## ZrCp(NMe2)3 adsorbed on amorphous HfO2 with 6.7 F per nm², coverage 0.84 per nm², intact
rev-vdW-DF2//r2SCAN+rVV10 results
remark: not checked against measurements; one small patch, and a learned potential made the glass; the surface is metastable, as it has a lower form
adsorption energy (negative if bound): -1.93 eV

## nitrogen adatom on nitrogen-precovered iridium (111) (3.9 × 10¹⁴ preadsorbed atoms/cm²), slab area 1.03 × 10⁻¹⁴ cm² per cell
rev-vdW-DF2 results
shortest bond from adsorbate N to surface Ir: 1.96 Å

## interstitial O at the (101) twin boundary in MnP-type NiSi, most stable interstitial site that displaces no host atom, one solute atom per 1.01 nm²
r2SCAN results
remark: not checked against measurements
segregation energy from its most stable form, which pushes one Ni off its site into an interstice, in bulk NiSi (negative if bound): -1.32 eV

## H3PO4-aided attack of water that breaks the Ge–Ge bond of the Ge cluster model Ge(GeH3)2(OH)-GeH3 in the aqueous phase, reactants plus 3 explicit H2O, etchant conc. 1 M, direct non-adduct route
ωB97M-V/SMD//B3LYP-D4 results
remark: this method missed its lab check
Gibbs energy of the reactant complex relative to the separated reactants (25 °C): 22.8 kJ/mol
Gibbs energy of the first transition state relative to the separated reactants (Ge-O forms, Ge-Ge breaks and 2 H transfers, 25 °C): 144.3 kJ/mol
Gibbs energy of the intermediate relative to the separated reactants (with the bond broken and a new group on the center, 25 °C): 143.6 kJ/mol
Gibbs energy of the product complex relative to the separated reactants (25 °C): 15.1 kJ/mol

## pristine Ru(0001), C atom (in C7H9; bonded to 2 H and 2 C) of the adsorbed product of the step Ru(EtCp)2 → Ru(EtCp)* + EtCp*, coverage = 0.99/nm2
PBEsol ΔSCF on r2SCAN+rVV10 geometries results
remark: its lab check passed, but had no case like this; the product may have lower forms
core-level C 1s binding energy (from the Fermi level, calibrated to one measured line): 285.10 eV

## β-Ga2O3 (C2/m), Mg substituting for Ga adjacent to In substituting for Ga, charge 0, spin 1/2, on the Ga site with 6 O at a mean 2.00 Å and the Ga site with 6 O at a mean 2.00 Å, about C1 symmetry, nucleus: O with 2 Ga at 1.91 to 2.09 Å and 1 Mg at 2.13 Å, with the most spin
r2SCAN on HSE06 geometries results
quadrupole coupling eQVzz/h of ¹⁷O: -10.9 MHz
net spin on the atom (in its Voronoi cell): 0.722 electrons

## a free-standing (100) film of 6 cation layers cut from polar orthorhombic (Pca21) ZrO2, polar axis c, 1×2 cell, bare, doped with 1 Al for Zr and 1 interstitial H per 51 Å² cell, dopants in the middle layers
r2SCAN+rVV10 results
remark: not checked against measurements; the doped film is only metastable
mean change on doping in the bond vectors of cation layer 1 (counted from the surface, mean of both faces): 0.07 Å
mean change on doping in the bond vectors of cation layer 2 (counted from the surface, mean of both faces): 0.13 Å
mean change on doping in the bond vectors of cation layer 3 (counted from the surface, mean of both faces): 0.17 Å

## Si(110) slab with every first-layer Si singly terminated by H, Si atom (in SiH3; bonded to 3 H, and to Si of the surface) of the adsorbed product of the step Si-H* + SiH3(NiPr2) → Si-SiH3* + HNiPr2, coverage = 0.80/nm2
PBEsol ΔSCF on r2SCAN+rVV10 geometries results
remark: not checked against measurements; the product may have lower forms
core-level Si 2p3/2 binding-energy shift (relative to Si bonded to 3 H and N in gaseous SiH3(NiPr2)): -1.65 eV

## AuAl2 (Fm-3m), self-supporting film (orientation (100), thickness 1.1 nm), thickness 7 atomic layers, two Al-terminated surfaces, T = 300 K, I ∥ [011]
PBEsol + non-self-consistent spin-orbit coupling on rescaled r2SCAN geometries results
remark: not checked against measurements
ballistic conductance per width: 9.50 G₀/nm
ballistic conductance per cross-sectional area: 0.669 ×10¹⁵ S/m²
ratio to the bulk's ballistic conductance per area: 1.00
ratio to the bulk's conductivity (at the same constant relaxation time): 0.809

## low-cristobalite SiO2 (101) facet carrying trimethylsilyloxy groups at 2.4/nm² and OH at 2.4/nm², C atom (in a molecule with no bond to the surface; bonded to 4 C) of intact adsorbed tBuCOOH, coverage = 0.61/nm2
HSE06 ΔSCF on r2SCAN+rVV10 geometries results
remark: not checked against measurements; one of several forms of this termination; at best metastable, as a reacted form is lower
core-level C 1s binding-energy shift (relative to C bonded to 4 C in gaseous tBuCOOH): -0.76 eV

## N2O* → NO* + N* on EtCp-precovered Rh(111) (1.9 EtCp/nm²), slab area 1.57 × 10⁻¹⁴ cm² per cell
harmonic transition-state theory on RPBE//rev-vdW-DF2 results
log10 of the backward rate constant in s⁻¹ (300 °C, per site at unit coverages): -2.5
log10 of the reaction probability per collision from the gas (300 °C, if the layer doesn't block it): -7.1

## a shorted capacitor of wurtzite Al0.67Sc0.33N (0001) between Ti-ended TiN(111) electrodes, 8 cation planes thick, ordered alloy with zigzag chains of the rarer cation, rock-salt TiN strained to fit the film, single domain, with Mg in place of all the outermost cations at its top interface, polarized away from the top interface
r2SCAN+rVV10 results
remark: not checked against measurements; the electrode is strained by up to 5.6%
out-of-plane electric field in the film (negative if it opposes the polarization): 0.7 MV/cm

## monolayer GaSe-type InTe on a polar α-In2Se3-type Ga2Se3 monolayer, √3×√3 on 2×2 cells, rotated by 30°, the polar layer strained to fit, the polar layer's dipole towards GaSe-type InTe, which lies on its fourfold side
HSE06 on r2SCAN+rVV10 geometries results
remark: not checked against measurements
calculated band gap: 1.53 eV

## amorphous InGaO_x (In/Ga = 2/1), O atom (bonded to 1 In and 2 Ga; 3.32 Å from the defect) at interstitial H (charge -1; as a hydroxyl; nearest metals In at 2.4 Å, In at 2.5 Å, In at 2.5 Å, In at 2.9 Å and Ga at 3.2 Å)
HSE06 on r2SCAN geometries results
remark: such values missed their lab check; a learned potential made the glass; it may ionize in a larger cell; metals trap two of the electrons, and in HSE06 such forms are almost never as stable as charge +1; includes a lasting rearrangement of the glass
quadrupole coupling C_Q of ¹⁷O: 5.82 MHz

## Os2Al3 (I4/mmm), self-supporting film (orientation (101), thickness 1.88 nm), atomic layers: 31, termination: Al on both faces, as-cut spacing to next Al layer: 0.59 Å, temperature: 300 K, transport direction: [1-1-1]
PBEsol + non-self-consistent spin-orbit coupling on rescaled r2SCAN geometries results
remark: not checked against measurements; functionals differ widely on its moments; run without spin, though it may be magnetic
ballistic conductance per width (Fermi level shifted by -0.2 eV): 6.40 G₀/nm
ballistic conductance per width (Fermi level shifted by -0.1 eV): 5.12 G₀/nm
ballistic conductance per width (Fermi level shifted by +0.1 eV): 4.15 G₀/nm
ballistic conductance per width (Fermi level shifted by +0.2 eV): 3.25 G₀/nm

## InGaZnO4 (amorphous, surface OH: 6.9 nm⁻²), band of the O-H stretch of hydrogen-bonded OH bonded to Ga and In (one mode per cell) at the reacting site after the step O-ZrCl3* + H2O → O-ZrCl2(OH)* + HCl (earlier: ZrCl4 binds at O-H and loses Cl as HCl), computational cell 1.2 nm² in area
r2SCAN+rVV10 results
remark: such values missed their lab check in r2SCAN+rVV10; one small patch, and a learned potential made the glass; other bonds also changed, which the equation doesn't show; the product may have lower forms
harmonic wavenumber: 3302 cm-1
harmonic wavenumber with D in place of H: 2409 cm-1

## Ta2Si (I4/mcm), freestanding [001]-oriented nanowire, 0.85 nm in diameter,, wire stoichiometry Ta12Si6, 18 atoms in the 1D unit cell
PBEsol + non-self-consistent spin-orbit coupling on rescaled r2SCAN geometries results
remark: functionals differ widely on its moments
density of states at the Fermi level: 0.733 states/(eV atom)

## polar orthorhombic (Pca21) ZrO2 with Sc on 6.25% of the cation sites and Cl on 3.12% of the anion sites, stress-free, one quasi-random Zr30Sc2O62Cl2 cell, uniform polarization reversal with the polar and spacer layers swapping roles
HSE06 on r2SCAN+rVV10 geometries results
remark: not checked against measurements
switching barrier: 47.0 meV per formula unit

## diamond (C), Al–vacancy pair, in the q = +1 charge state
r2SCAN results
remark: such values missed their lab check; one k-point can split like atoms by about 0.3 eV
initial-state C 1s binding-energy shift from the perfect crystal (mean over 4 atoms 2.0 Å from the defect's centre, the lower in value of 2 sorts there): -0.03 eV
initial-state C 1s binding-energy shift from the perfect crystal (mean over 2 atoms 2.0 Å from the defect's centre, the higher in value of 2 sorts there): 0.12 eV
initial-state C 1s binding-energy shift from the perfect crystal (mean over 12 atoms 2.7 Å from the defect's centre): 0.66 eV

## 4H-SiC, C interstitial adjacent to Mg substituting for Si, Si site with quasi-cubic stacking, spin magnetic moments of 1 μB in the +1 charge state and 0 μB in the 0 charge state, with the 0 state in a metastable atomic configuration
HISS results
remark: it has rearranged away from the named sites; such values missed their lab check
vertical emission energy if radiative (electron capture at charge +1): 1.47 eV
vertical photoionization energy (electron release from charge 0): 3.02 eV
vertical emission energy if radiative (hole capture at charge 0): 0.66 eV
vertical photoionization energy (hole release from charge +1): 2.21 eV

## Si0.5Ge0.5(100) with Si–OH and Ge–H on every dimer, alternating sides along the dimer row, C atom (in C4F6; bonded to 2 C and F) of reacted hexafluorobutadiene (inserted into a surface Ge-Si bond), coverage = 0.82/nm2
HSE06 ΔSCF on r2SCAN+rVV10 geometries results
remark: not checked against measurements; one random arrangement of the alloy; other products may be lower; less sure, as electrons probably drifted into a level that the hole pulls down
core-level C 1s binding-energy shift (relative to C bonded to 2 C and F in gaseous C4F6): -2.06 eV

## TiN(111) covered by 2/3 ML O + 1/3 ML OH, both on the N sites that continue the bulk lattice, N atom (in C11H24HfN3, which has no bond to the surface; bonded to H, 2 C and Hf; donating 2 H bonds to O) of reacted HfCp(NMe2)3 (turned into C11H24HfN3 (with H from the slab, with no bond to the surface)), coverage = 0.62/nm2
r2SCAN on r2SCAN+rVV10 geometries results
remark: an idealized termination; other products may be lower
Bader charge of N (ground state): -1.26 e

## amorphous In-Ga oxide (In:Ga = 1:1), O atom (bonded to 1 In and 2 Ga; 2.94 Å from the defect) at an O vacancy holding one H (charge +1; as H on metal; the missing O was bonded to 1 In and 2 Ga; nearest metals Ga at 1.6 Å, In at 2.1 Å, Ga at 2.1 Å, In at 3.5 Å and Ga at 3.7 Å)
r2SCAN results
remark: not checked against measurements; a learned potential made the glass; without the cell's charged background, about 0.2 eV higher per unit of positive charge; with the core hole its sign may differ
initial-state O 1s binding-energy shift (relative to its element's mean in the defect-free film): 0.35 eV
initial-state O 1s binding-energy shift (relative to the same atom without the defect): -0.09 eV

## amorphous GaZnO_x (Ga/Zn = 2/1), Zn atom (bonded to 4 O; 3.98 Å from the defect) at an O vacancy (charge +2; the missing O was bonded to 3 Ga; nearest metals Ga at 1.9 Å, Ga at 1.9 Å, Ga at 2.1 Å, Ga at 3.2 Å and Zn at 3.5 Å)
HSE06 on r2SCAN geometries results
remark: such values missed their lab check; a learned potential made the glass; includes a lasting rearrangement of the glass
quadrupole coupling C_Q of ⁶⁷Zn: -12.7 MHz